HSE06 on r²SCAN geometries predicts that an O atom (bonded to 1 In, 1 Ga and 1 Zn; to 1 In, 2 Ga and 1 Zn without the defect; 1.81 Å from the defect) at interstitial H (charge +1; as a hydroxyl; nearest metals Zn at 2.2 Å, Zn at 2.4 Å, In at 2.5 Å, Ga at 2.7 Å and Ga at 2.8 Å) in amorphous InGaZnO4 (a-InGaZnO4) (remark: such values missed their lab check; a learned potential made the glass) has a quadrupole coupling C_Q of ¹⁷O of 4.26 MHz. HSE06 on r²SCAN geometries predicts that an O atom (bonded to 3 Ga; 3.54 Å from the defect) at interstitial H (charge +1; as a hydroxyl; nearest metals Ga at 2.3 Å, Ga at 2.3 Å, Ga at 2.8 Å, Ga at 2.8 Å and Ga at 3.2 Å) in amorphous Ga2O3 (a-Ga2O3) (remark: such values missed their lab check; a learned potential made the glass) has a quadrupole coupling C_Q of ¹⁷O of 6.50 MHz. HSE06 on r²SCAN geometries predicts that an O atom (bonded to 1 In and 2 Ga; 3.69 Å from the defect) at an O vacancy holding one H (charge -1; as H on metal; the missing O was bonded to 2 In and 1 Ga; nearest metals Ga at 1.5 Å, In at 2.0 Å, In at 2.4 Å, Ga at 3.0 Å and Ga at 3.4 Å) in non-crystalline In-Ga oxide of metal composition In:Ga = 1:2 (remark: such values missed their lab check; a learned potential made the glass; metals trap two of the electrons, and in HSE06 such forms are almost never as stable as charge +1) has a quadrupole coupling C_Q of ¹⁷O of 4.83 MHz. r²SCAN with semicore states gives an O atom (bonded to 1 In, 1 Ga and 1 Zn at 1.83 to 2.11 Å) in amorphous mixed oxide of indium, gallium and zinc in the atomic proportions 2:1:2 (defect-free, quenched sample 1) (remark: such values missed their lab check; a learned potential made the glass) a quadrupole coupling C_Q of ¹⁷O of 5.04 MHz. HSE06 on r²SCAN geometries gives an O atom (bonded to 2 In and 1 Ga; 3.03 Å from the defect) at interstitial H (charge -1; as a hydroxyl; nearest metals Ga at 2.3 Å, Ga at 2.8 Å, In at 2.9 Å, Zn at 2.9 Å and In at 3.3 Å) in amorphous mixed oxide of indium, gallium and zinc in the atomic proportions 2:2:1 (remark: such values missed their lab check; a learned potential made the glass; metals trap two of the electrons, and in HSE06 such forms are almost never as stable as charge +1; includes a lasting rearrangement of the glass) a quadrupole coupling C_Q of ¹⁷O of 6.12 MHz. r2SCAN gives an O atom (bonded to 1 In and 3 Ga; to 1 In and 2 Ga without the defect; 3.47 Å from the defect) at an O vacancy (charge +2; the missing O was bonded to 1 In and 2 Ga; nearest metals Ga at 2.4 Å, In at 2.5 Å, Ga at 2.9 Å, Ga at 2.9 Å and Ga at 3.3 Å) in amorphous mixed oxide of indium, gallium and zinc in the atomic proportions 1:4:1 (remark: such values missed their lab check; a learned potential made the glass) a quadrupole coupling C_Q of ¹⁷O of 3.16 MHz and a field-gradient asymmetry η of 0.71. HSE06 on r²SCAN geometries predicts that an O atom (bonded to 2 In and 1 Zn; to 3 In and 1 Zn without the defect; 2.90 Å from the defect) at interstitial H (charge +1; as a hydroxyl; nearest metals In at 2.6 Å, In at 2.7 Å, In at 2.7 Å, Zn at 2.9 Å and Ga at 3.0 Å) in amorphous mixed oxide of indium, gallium and zinc in the atomic proportions 3:1:2 (remark: such values missed their lab check; a learned potential made the glass; the structure isn't a minimum in HSE06) has a quadrupole coupling C_Q of ¹⁷O of 4.79 MHz. HSE06 on r²SCAN geometries gives an O atom (bonded to 1 Ga and 2 Zn at 1.85 to 1.93 Å) in amorphous In-Ga-Zn oxide (In:Ga:Zn = 1:3:2) (defect-free, quenched sample 2) (remark: such values missed their lab check; a learned potential made the glass) a quadrupole coupling C_Q of ¹⁷O of 4.23 MHz.